SrCr4Se8 (R-3m), spins ferromagnetic by r2SCAN => E_f -0.98 eV/atom
YNbS4 (I41/a) by r2SCAN => calculated smallest direct gap 1.153 eV
C1 Ga2 Ti6 (I4/mmm), in the unit cell of V6Ga2C by optPBE-vdW => density of states within about 0.2 eV of the Fermi energy 1.153 states/eV per atom
S1 Se1 V1 (Cm), treated as non-magnetic by vdW-DF2 (remark: doubtful: it includes the strain energy of another functional's geometry) => energy relative to the ferromagnetically initialized configuration 158.6 meV per V atom
In3GaBSb5 (R3m), -1% uniaxial strain along [0001] by r2SCAN => cell length a 4.416 Å, c lattice constant 53.99 Å, density 5.648 g/cc, average nearest-neighbor distance 2.627 Å, shortest In nearest-neighbour distance 2.763 Å, distance from indium to the furthest atom in its first coordination sphere 2.811 Å
Bi4 Se7 Si1 (P-3m1) by BEEF-vdW => bulk modulus 20 GPa
C4H6N4O3Se2 (P-1) by rVV10 => mean atomic volume 11.3 A^3/atom
ordered MgSe0.125Te0.875 (Pmm2) by PBEsol => mean atomic volume 32.3 A^3/atom
ordered Zn0.75Hg0.25Se0.5Te0.5 (Amm2) by AM05 (remark: doubtful: it includes the strain energy of another functional's geometry) => E_f -0.35 eV/atom
Mo2 Ni1 (I4/mcm), (001) biaxial strain, ε = -0.8% by r2SCAN => cell length a 5.875 Å, c lattice constant 4.818 Å, density 10.01 g/cc, average nearest-neighbor distance 2.476 Å, shortest Mo nearest-neighbour distance 2.510 Å, distance from molybdenum to the furthest atom in its first coordination sphere 2.538 Å
ferruccite (NaBF4) (Cmcm), -1.2% [001] uniaxial strain by MACE-MPA-0+D3(BJ) (machine-learned potential) => E_strain 0.339 meV atom⁻¹, applied uniaxial stress (σ > 0 for tension) -0.773 GPa
Co2 In1 Nb2 (P4/mbm) by BEEF-vdW => mean atomic volume 15.6 A^3/atom